Calculated properties

Formula, Case, Method, Remark, "ΔG‡(25 °C, largest rise from reactants or any earlier minimum) [kJ mol⁻¹]", log10 of the reaction rate per bond in 1/s from the Eyring equation at 25 °C with 1 M etchant
the aqueous cleavage of the Zr-O bond of Zr(OH)3-OZr(OH)3 (a cluster model of ZrO2) by HF2⁻, "no further explicit waters, etchant at 1 mol/L, a path on which the metal first binds the new group", ωB97M-V/C-PCM//B3LYP-D4, "this method missed its lab check; the metal has fewer neighbors than in many solids, so may react far more easily than its film; the metal may hold too few waters; with so few waters the barrier may be far off; ωB97M-V's barriers on metals are below measured ones; forms with a further bridge, which can be much lower, were left out", 76.2, -0.6